Calculated properties

Mo₄W (No. 69) by PET-OMAD-S (machine-learned potential) => E_f 0.00 eV/atom
NiPd₂IrSi₂ (No. 156) by PBEsol => E_f -0.53 eV/atom
defect chalcopyrite Ga₂ZnSe₄ by PBEsol => E_f -0.62 eV/atom
TaMoC2 (P-6m2) by MACE-MPA-0 (machine-learned potential) => E_f -0.20 eV/atom
NiPtCoMn (No. 74) by SevenNet-0 (machine-learned potential) => E_f -0.14 eV/atom
MoWGe₂Si₂ (No. 38) by PET-OMAD-S (machine-learned potential) => E_f -0.31 eV/atom
HfVSe4 (C2/m) by rev-vdW-DF2 => E_f -0.97 eV/atom
AgMo (No. 11) by PBEsol => E_f 0.38 eV/atom
TiV3Co8Sn4 (Pm-3m) by MACE-MPA-0 (machine-learned potential) => E_f -0.15 eV/atom
MoTaSe₄ (No. 12), two-dimensional (2D) nanosheet, 1 layer by r2SCAN (remark: doubtful: it includes the strain energy of another functional's geometry) => E_f -0.80 eV/atom
Sc2Pt3Si2 (Pbam) by PET-MAD-S 1.6 (machine-learned potential) => E_f -1.26 eV/atom
Cd₄HfSrSb₄ (No. 10) by PBEsol => E_f -0.21 eV/atom